Calculated properties

According to r2SCAN+rVV10 on r2SCAN geometries, (111) cleavage through a layer of substitutional In on Cu sites in Cu (copper) [Fm3̄m] (1 In per 3 primitive in-plane unit cells (planar density 6.03 × 10¹⁴ cm⁻²), electrically neutral cell, fracture plane between layers initially 2.06 Å apart) (remark: not checked against measurements) has a relaxed work of separation (both faces together) of 2.48 J/m².
At the PBEsol on rescaled r2SCAN geometries level, (111) cleavage through a layer of substitutional Be on Ir sites in Ir (iridium) [Fm3̄m] (1 Be per 4 primitive in-plane unit cells (planar density 3.91 × 10¹⁴ cm⁻²), electrically neutral cell, fracture plane between layers initially 2.22 Å apart) (remark: not checked against measurements) shows a relaxed work of separation (both faces together) of 5.42 J/m².
At the PBEsol on rescaled r2SCAN geometries level, (111) cleavage through a layer of substitutional Ta on Rh sites in Rh (rhodium) [Fm3̄m] (1 Ta per 4 primitive in-plane unit cells (planar density 4.0 × 10¹⁴ cm⁻²), electrically neutral cell, fracture plane between layers initially 2.19 Å apart) (remark: not checked against measurements; may be of another magnetic state) shows a relaxed work of separation (both faces together) of 5.16 J/m².
According to HSE06 on r2SCAN geometries, cleavage on the (111) plane of Ge [Fd-3m] (cut between atomic planes 2.46 Å apart, reconstructed in a cell of 4.02 × 6.96 Å) (remark: not checked against measurements) has a relaxed work of separation (both faces together, for the lowest structure found in r2SCAN) of 2.25 J/m².
At the r2SCAN+rVV10 on r2SCAN geometries level, cleavage through a sheet of W on Mo sites in the (100) plane of Mo [Im-3m] (2.52 W per nm² or 1 per 4 primitive cells of the plane, neutral cell, cut between atomic planes 1.58 Å apart) (remark: not checked against measurements; r2SCAN probably overstates the clean faces' magnetism) shows a relaxed work of separation (both faces together) of 7.67 J/m².